DFT results

Crystal & Space group & Case & Functional & Remark & Highest Γ-point phonon frequency [1/cm] \\
\hline
sodium iridium telluride (NaIrTe2) & R3m & - & PET-MAD-S 1.6 (machine-learned potential) & without LO-TO splitting & 170 \\
Hf4CuZn & P4/mmm & - & MACE-MPA-0 (machine-learned potential) & without LO-TO splitting & 153 \\
Cd4MgS2Te3 & R3m & - & HSE06 & without LO-TO splitting & 363 \\
Sc-Au-Tl compound Sc4Au3Tl & R-3m & at 3 gigapascals & PBEsol & without LO-TO splitting & 222 \\
Ta2Se3 & P21/m & -3% biaxial strain in the (010) plane & PBEsol & without LO-TO splitting & 291 \\
B2Nb4SSn & P-6m2 & - & r²SCAN & without LO-TO splitting & 648 \\
copper zinc lead selenide (Cu2ZnPbSe4) & I-4 & at 2 gigapascals & PET-OMat-S (machine-learned potential) & without LO-TO splitting & 211 \\
MgSn3S2Se2 & R3m & - & MACE-MPA-0 (machine-learned potential) & without LO-TO splitting & 250 \\
Ti-Co-Ir-Al compound Ti3CoIr2Al6 & Cmmm & at 20 gigapascals & PBEsol & without LO-TO splitting & 429 \\
chalcopyrite ZnSiAs2 & I-42d & - & PBEsol & without LO-TO splitting & 389 \\
silver lutetium gallium selenide (Ag2LuGaSe4) & I-4 & - & PET-MAD-S 1.6 (machine-learned potential) & without LO-TO splitting & 232 \\
Ti-Au compound Ti3Au & P4/mmm & +2% biaxial strain in (001), no Poisson relaxation & BEEF-vdW & without LO-TO splitting & 265 \\